1. IrGe in No. 194: r²SCAN density of states within about 0.4 eV of the Fermi level 0.339 states/eV per atom